DFT results

We ran HSE06 + transition-state theory with a kT/h prefactor on a vacant O site near the interface of orthorhombic-phase Hf₀.₅Zr₀.₅O₂(100) on amorphous SiO₂ (0.6 Å into the amorphous SiO2 from interface 1, total charge +1, reaction: H in the O vacancy → the vacancy + H on a nearby anion) (remark: one path at one site in one model; not checked against measurements) and found that its log10 of the zero-point-corrected forward rate per second (at 125 °C) is -16.3, its log10 of the zero-point-corrected forward rate per second (at 400 °C) is -4.1, its log10 of the zero-point-corrected reverse rate per second (at 125 °C) is 8.4 and its log10 of the zero-point-corrected reverse rate per second (at 400 °C) is 10.5.
When the reaction O-H* + Hf(NMe2)4 → O-Hf(NMe2)3* + HNMe2 (Hf(NMe2)4 = tetrakis(dimethylamido)hafnium) at a full inhibitor layer of butylphosphonic acid (bound by BuPO3H2 + OH* → PC4H10O3* + H2O; 3.4 per nm²), less one molecule per cell, on a-TiO₂ slab with 4.1 surface OH per nm² (1.46 nm² cell, gas at 10 Pa) is calculated with transition-state theory on HSE06-D3(BJ)//r²SCAN+rVV10 (remark: not checked against measurements; an unconfirmed saddle; one patch of a glass that a learned potential made; the reference layer relaxed to a lower form; with estimated vibrations), the log10 of the rate constant of the reaction from the adsorbed state in s⁻¹ (250 °C) is 3.9.
We ran a collision-limit estimate on ωB97M-V//PBE0-D3(BJ) on the gas-phase reaction Ti(C5Me5)(NMe2)3 → Ti(C5Me5)(NMe2)2 + NMe2 (remark: not checked against measurements) and found that its log10 of an upper bound on the high-pressure rate constant in s⁻¹ (200 °C) is -6.8, its log10 of an upper bound on the high-pressure rate constant in s⁻¹ (300 °C) is -2.0 and its log10 of an upper bound on the high-pressure rate constant in s⁻¹ (400 °C) is 1.3.
When a neutral vacancy on the nitrogen sublattice in niobium nitride in P-6m2, #187 (rich limits set by the pure elements or spontaneous vacancies, ignoring other compounds) is calculated with optB86b-vdW on r²SCAN geometries (remark: not checked against measurements), the formation energy (Nb-rich) is 1.96 eV and the formation energy (N-rich) is 4.63 eV.
We ran rev-vdW-DF2 on SiC adsorbed at the Si-terminated (011) face of MnP-structured RhSi, with axes b < a < c (remark: this method missed its lab check; the surface itself rearranges) and found that its formation energy (against CH4(g), SiH4(g) and H2(g)) is 2.33 eV.
When an O atom (neighbours Zn at 1.93 Å (which has 4 O), Ga at 1.95 Å (4 O), Zn at 2.11 Å (5 O), In at 2.22 Å (6 O); 3.79 Å from the defect) at interstitial H (charge -1; as H on metal; nearest metals Ga at 1.9 Å, In at 1.9 Å, Ga at 3.2 Å, Ga at 3.2 Å and Ga at 3.4 Å) in amorphous InGaZnO₄ is calculated with LAK ΔSCF on r²SCAN geometries (remark: not checked against measurements; a learned potential made the glass; usually not the lowest form at this charge; includes a lasting rearrangement of the glass; without the cell's charged background, about 0.2 eV higher per unit of positive charge), the core-level O 1s binding-energy shift (relative to its element's mean in the defect-free film) is -0.60 eV.
When a Zn atom (with a share of the trapped electrons; neighbours O at 1.91 and 1.97 Å; nearest metal In at 2.61 Å; 3.76 Å from the defect) at interstitial H (charge -1; as a hydroxyl; nearest metals Zn at 2.4 Å, Zn at 2.4 Å, Zn at 2.6 Å, Ga at 2.7 Å and Ga at 2.8 Å) in amorphous oxide with a metal composition of In:Ga:Zn = 1:3:6 is calculated with HSE06 on r²SCAN geometries (remark: such values missed their lab check; a learned potential made the glass; metals trap two of the electrons, and in HSE06 such forms are almost never as stable as charge +1; includes a lasting rearrangement of the glass), the quadrupole coupling C_Q of ⁶⁷Zn is 42.4 MHz and the field-gradient asymmetry η is 0.38.
We ran transition-state theory with Eckart tunneling on ωB97M-V//ωB97X-D3(BJ) on the gas-phase ligand exchange SiH2I2 + SiH2Cl2 → SiH2ClI + SiH2ClI (remark: not checked against measurements) and found that its log10 of the reaction probability per collision (100 °C, high-pressure limit) is -26.3, its log10 of the reaction probability per collision (200 °C, high-pressure limit) is -21.9, its log10 of the reaction probability per collision (300 °C, high-pressure limit) is -19.0 and its log10 of the reaction probability per collision (400 °C, high-pressure limit) is -17.0.
We ran PBEsol at r²SCAN's lattice on the complex formed by fluorine on the oxygen site and an interstitial hydrogen atom in zircon-type hafnium silicate (charge 0, C1 symmetry, local vibrational mode: the 3rd highest of 4, mostly of atoms other than the defect's H and F, in a phonon gap) (remark: its lab check passed, but had no case like this) and found that its harmonic wavenumber (96-site cell, one k-point) is 813 cm-1.
When the complex formed by zirconium on the silicon site and a vacancy on the silicon sublattice in alpha-quartz silica (charge -1, spin 1/2, about C1 symmetry, nucleus: Si with 4 O at 1.61 Å, 3.26 Å from the atom with the most spin) is calculated with r²SCAN on HSE06 geometries, the net spin on the atom (in its Voronoi cell) is 0.000 electrons.
We ran optB88-vdW//r²SCAN+rVV10 on the reaction O-H* + Mo(NMe2)4 → O-Mo(NMe2)3* + HNMe2 (Mo(NMe2)4 = tetrakis(dimethylamido)molybdenum) at a full inhibitor layer of aniline (bound by aniline + OH* → C6H6N* + H2O; 4.5 per nm²) on a-Al₂O₃ slab with 7.2 surface OH per nm² (1.11 nm² cell) (remark: not checked against measurements; from a constrained structure, not a true saddle; its electronic state is in doubt; one patch of a glass that a learned potential made; other bonds change too; the slab has a lower form) and found that its transition-state energy (relative to the separated reactants) is 10.59 eV, its activation barrier (from the adsorbed state) is 11.46 eV and its shift of the transition-state energy by the inhibitor (inhibited less uninhibited surface, each at its best site) is 11.82 eV.
We ran GGA-PBEsol on the band of the antisymmetric C-F stretch of CF bonded to C and two F (mixed with the skeletal bend at C bonded to C and three F; the higher in wavenumber of 2 such; one mode per cell) at the reacting site after the step OH* + CF3COOH → O2CCF3* + H2O on hydroxylated m-HfO₂(-111) (2.3 terminal OH and 2.3 μ-OH per nm²) (1.3 nm² cell) (remark: the product may have lower forms) and found that its mean length of the stretching bonds is 1.335 Å.
When the gas-phase reaction Si(CH3)3(N(CH3)2) + cyclo[OSiH2OSiH2] → Si(CH3)3(OSiH2OSiH2N(CH3)2) (second reactant: a molecular model of a siloxane ring of two Si; surface modeled: silica) is calculated with ωB97X-D3(BJ), the reaction entropy at 298 K and 1 bar is -148.8 J/(mol K) and the zero-point contribution to the reaction enthalpy is 5.7 kJ/mol.
We ran r²SCAN-D4//ωB97X-D3(BJ) on the gas-phase dissociative electron attachment e⁻ + Fe(C2H4)(CO)3 → Fe(C2H4)(CO)2⁻ + CO (remark: not checked against measurements; a ground state's spin is unsure) and found that its thermochemical threshold energy at 0 K is -0.31 eV.
We ran transition-state theory on rev-vdW-DF2//r²SCAN+rVV10 on the reaction Ru(EtCp)2 → C14H17Ru* + H* (by C-H scission; Ru(EtCp)2 = bis(ethylcyclopentadienyl)ruthenium) at a full inhibitor layer of butylphosphonic acid (bound by BuPO3H2 → PC4H10O3* + ½ H2; 5.4 per nm²) on bare W(110) (1.48 nm² cell, gas at 10 Pa) (remark: not checked against measurements; a structure isn't fully relaxed; from a constrained structure, not a true saddle; the final products' energy is unknown; the inhibitors move aside, over an unknown barrier; with estimated vibrations) and found that its log10 of the net rate per site in s⁻¹, ignoring competing reactions (150 °C) is -70.3, its log10 of the net rate per site in s⁻¹, ignoring competing reactions (250 °C) is -57.3 and its log10 of the net rate per site in s⁻¹, ignoring competing reactions (350 °C) is -48.3.
When Ba-doped SrTiO₃ perovskite (1 Ba replacing Sr per 4 f.u.) ((001) film at -1% biaxial strain, space group Cmm2, pseudocubic axes a ≤ b) is calculated with DFT-LDA (remark: the same calculation in PBEsol on the r2SCAN+rVV10 structure missed its lab check; for one orientation of the dopants), the optical permittivity along a is 6.39, the optical permittivity along b is 6.37 and the optical permittivity along c is 6.05.
We ran r²SCAN-D4//ωB97X-D3(BJ) on the gas-phase reaction Si(CH3)3(NHSi(CH3)3) + SiH(OSiH3)3 → Si(CH3)3(Si(OSiH3)3) + Si(CH3)3(NH2) (second reactant: a molecular model of a hydride; surface modeled: silica) (remark: not checked against measurements) and found that its reaction enthalpy at 298 K is 80.5 kJ/mol.
When the third transition state in the aqueous cleavage of the Si-N bond of Si(NH2)2F-NHSiH3 (a cluster model of silicon nitride) by acid hydrolysis with H3O⁺ (4 further explicit waters, etchant at 1 mol/L, associative path; at this point: H transfer) is calculated with B3LYP-D4/C-PCM, the Si-N distance (bond to the leaving group) is 1.807 Å and the magnitude of the imaginary frequency is 826 cm-1.
When the reaction Mo(N(CH3)2)3(NH)* → Mo(N(CH3)2)3N* + H* on Mo/N-terminated β-Mo2N(001) is calculated with RPBE//rev-vdW-DF2, the activation barrier from the adsorbed reactant is 0.87 eV.
When the cleavage of the Ge–O bond by H₃PO₄ in water for the Ge(OH)₃-OSiH₃ cluster model of oxidized SiGe (3 further explicit waters, etchant at 1 mol/L, associative path) is calculated with ωB97M-V/SMD//B3LYP-D4 (remark: this method missed its lab check), the electronic energy of the reactant complex relative to the separated reactants is -55.3 kJ/mol, the electronic energy of the first transition state relative to the separated reactants (Ge-O forms) is -40.5 kJ/mol, the electronic energy of the first intermediate relative to the separated reactants (adduct) is -55.4 kJ/mol, the electronic energy of the second transition state relative to the separated reactants (H transfer) is -36.4 kJ/mol, the electronic energy of the second intermediate relative to the separated reactants (adduct) is -45.5 kJ/mol and the electronic energy of the third transition state relative to the separated reactants (Ge-O breaks) is -36.5 kJ/mol.
We ran r²SCAN+rVV10 on h-BN-like bulk Al₀.₆₇Sc₀.₃₃N (layers kept flat) with 2.08% cation-site Ca and 2.08% anion-site O substitution (stress-free, one quasi-random Al31Sc16CaN47O cell) and found that its effective coordination number of Al is 4.5, its mean bond length of Al is 1.976 Å, its effective coordination number of Sc is 4.8, its mean bond length of Sc is 2.110 Å, its effective coordination number of Ca is 4.9 and its mean bond length of Ca is 2.242 Å.
We ran ωB97M-V//r²SCAN+rVV10 on the reaction Zn(CO)2* + 2 Cl* → Zn vacancy + ZnCl2(CO)2(g) at a top Zn atom (originally bonded to 4 Cl) on (100) surface of δ-ZnCl₂ (1.82 nm² cell) (remark: not checked against measurements; a state may be metastable) and found that its desorption energy of the etch product is 1.96 eV.
We ran rev-vdW-DF2 on Mo(N(CH3)2)4 adsorbed on Mo(110) precovered with 4.6 NH per nm² (1.75 nm² cell) (remark: this method missed its lab check on clean surfaces) and found that its adsorption energy (negative if bound) is -2.92 eV.
When Ru-site Y at the energy barrier top for 1/3[1-100] shear on (0001) in ruthenium in P6₃/mmc, #194 is calculated with PBEsol on r²SCAN geometries (remark: not checked against measurements; the reference site may not be converged), the segregation energy (on the site nearest the fault plane, negative if bound) is -1.093 eV.
We ran PBEsol ΔSCF on r²SCAN+rVV10 geometries on a surface Ti atom (bonded to 8 Si, and to F of the adsorbate; 0.1 Å above the adsorbate-free surface's top heavy atom; one of 2 alike) beside reacted hexafluorobutadiene (split into C4F3 (on Si and Ti) and 3 × F (on Ti)) on TiSi₂(001) (Strukturbericht C54, clean surface) (coverage 0.64 per nm²) (remark: its lab check passed, but had no case like this; the thin slab distorts; the surface is metastable, as it has a lower form; its calibration, in a metal, may not carry over; other products may be lower) and found that its core-level Ti 2p3/2 binding energy (from the Fermi level, calibrated to one measured line) is 454.40 eV.
When the gas-phase dissociative electron attachment e⁻ + InMe3(NH3) → InMe2(NH3) + CH3⁻ is calculated with ωB97M-V//ωB97X-D3(BJ) (remark: not checked against measurements), the thermochemical threshold energy at 0 K is 2.81 eV.
When the reaction [C5H7O2]* + HfCp2Cl2 → Cl* + [C5H7O2]Hf(C5H5)2Cl (HfCp2Cl2 = dichlorobis(cyclopentadienyl)hafnium) at a full inhibitor layer of acetylacetone (enol) (bound by Hacac + NH2* → C5H7O2* + NH3; 3.4 per nm²), less one molecule per cell, on amorphous Si₃N₄ with 4.3 NH₂ and 4.3 NH per 100 Å² of surface (1.16 nm² cell, gas at 10 Pa) is calculated with transition-state theory on optB88-vdW//r²SCAN+rVV10 (remark: not checked against measurements; a higher saddle may lie on the way; a spectator ligand has slipped on or left its metal; from a constrained structure, not a true saddle; its edge-sharing tetrahedra may be unusually reactive; one patch of a glass that a learned potential made; the slab has a lower form; with estimated vibrations), the log10 of the net rate per site in s⁻¹, ignoring competing reactions (150 °C) is -32.9, the log10 of the net rate per site in s⁻¹, ignoring competing reactions (250 °C) is -26.7 and the log10 of the net rate per site in s⁻¹, ignoring competing reactions (350 °C) is -22.8.
When the gas-phase ion-pair formation e⁻ + GaMe2(Me-amd) → GaMe(Me-amd)⁺ + CH3⁻ + e⁻ (Me-amd: N,N'-dimethylacetamidinato) is calculated with B2GP-PLYP-D3(BJ)//ωB97X-D3(BJ) (remark: not checked against measurements), the thermochemical threshold energy at 0 K is 8.40 eV.
We ran PBEsol ΔSCF on r²SCAN+rVV10 geometries on an O atom (bonded to C, and to Ta of the surface; O-C 1.20 Å, O-surface Ta 2.27 Å; one of 2 alike) of intact adsorbed Mo(CO)6 on distorted, bare (100) slab of cubic TaN (coverage 0.65 per nm²) (remark: not checked against measurements; the thin slab distorts; the surface is metastable, as it has a lower form; the slab is probably too thin, so it may be 0.4 eV off) and found that its core-level O 1s binding-energy shift (relative to O bonded to C in gaseous hexacarbonylmolybdenum, after adding the adsorbate-free surface's work function) is -3.44 eV.
When antipolar orthorhombic (Pbca) Hf₀.₅Zr₀.₅O₂ with Al on 6.25% of cation sites, compensating vacancies on 1.56% and uncompensated vacancies on 3.12% of O sites (stress-free, one quasi-random Hf15Zr15Al2O61 cell) is calculated with r²SCAN+rVV10 (remark: some Bader basins have no nucleus), the mean Bader charge of Al is 2.59 e, the mean Bader charge of Hf is 2.69 e, the mean Bader charge of Zr is 2.57 e and the mean Bader charge of O is -1.37 e.
When Si_Pd antisite paired with an Pd interstitial in palladium monosilicide in Pnma, #62 (lowest such form found) is calculated with r²SCAN, the relaxation volume (96-site supercell) is 20.7 Å³, the Bader charge of the antisite Si atom is 0.28 e and the Bader charge of the interstitial Pd atom is -0.97 e.
We ran PBE0-D3(BJ)//ωB97X-D3(BJ) on the gas-phase electron-impact dissociative ionization e + BH₂Br → BHBr⁺ + H + 2e (remark: not checked against measurements) and found that its thermochemical threshold energy at 0 K is 11.85 eV.